First-principles data

compound & space group & method & remark & result \\
\hline
TiNiRuZn & Pmmm & r2SCAN & - & L* 82; a* (CIELAB colour) -1; CIE 1976 b* coordinate 3; chroma C* 3 \\
In$_{2}$Cu$_{3}$PdZr$_{2}$ & #115 & r2SCAN & - & magnitude of e²qQ/h at the Pd site 6.83 MHz; highest-frequency Pd NQR line 2.05 MHz; principal EFG component V$_{zz}$ at the In site -1.93 ×10²¹ V/m²; asymmetry parameter of the electric field gradient at In 0.91; magnitude of e²qQ/h at the In site 36.0 MHz; highest-frequency In NQR line 5.58 MHz \\
ordered Rb$_{0.5}$K$_{0.5}$C & #62 & r2SCAN & - & calculated E$_{g}$ 4.1 eV \\
NbTi$_{2}$ & #59 & r2SCAN & - & formation energy per atom 0.1 eV atom⁻¹ \\
TiPu$_{3}$Rb$_{2}$O$_{12}$ & #148 & r2SCAN+U & - & magnitude of e²qQ/h at the Ti site 4.61 MHz; highest-frequency Ti NQR line 0.988 MHz \\
Hf2CS & R3m & r2SCAN & - & elastic constant C$_{11}$ 348 GPa; elastic constant C$_{12}$ 86.0 GPa; elastic constant C$_{13}$ 108 GPa; elastic constant C$_{33}$ 359 GPa; elastic constant C$_{44}$ 144 GPa; elastic constant C$_{14}$ -5.3 GPa \\
In$_{2}$Y$_{5}$O$_{2}$ & #74 & r2SCAN & - & elastic constant C$_{44}$ 31.1 GPa; elastic constant C$_{55}$ 29.8 GPa; elastic constant C$_{66}$ 45.0 GPa \\
CdCePN & #166 & r2SCAN & - & DOS effective mass m$_{d}$* of the conduction band 3.4 m_e; conduction-band effective DOS at 300 K 1.6e+20 cm⁻³; energy of the next conduction band above the lowest one 0.17 eV; hole mass 1.1 m_e; hole DOS effective mass 2.2 m_e; N$_{V}$ (300 K) 8.2e+19 cm⁻³ \\
Sr2AlNbO6 & Fm-3m & r2SCAN & - & energy separation between the two highest valence bands 0.00 eV \\
LiPrC$_{2}$O$_{6}$ & #15 & r2SCAN & 4f levels left out & calculated E$_{g}$ 5.5 eV \\
MnZrGe & #129 & r2SCAN & - & g(E$_{F}$) 0.43 per eV per atom \\
CoFeGeSi & #4 & r2SCAN & - & ρλ along the worst axis 39.1 ×10⁻¹⁶ Ω m²; transport spin polarization 55 % \\